Simulation summary

formula  space group  system  functional  result
Ti3P-type Nb₃Si  P4₂/n  Nb 3d core level, reference: niobium, in space group 229  r2SCAN meta-GGA  XPS binding energy referenced to EF 202.84 eV; core-level shift 0.54 eV; core-level shift in the initial-state approximation 0.51 eV; final-state relaxation component of ΔBE 0.03 eV
Ba₃P₆O₆N₈  P3̄  -  r2SCAN meta-GGA  Ba RMS displacement per axis at 298 K 0.090 Å; P RMS displacement per axis at 298 K 0.061 Å; O RMS displacement per axis at 298 K 0.085 Å; N RMS displacement per axis at 298 K 0.077 Å